crystal; symmetry; case; theory; surface energy σ [J m-2]
tantalum chromium carbide (Ta3Cr3C); Fd-3m, cubic; (110) surface plane, spin-paired calculation; r²SCAN; 3.42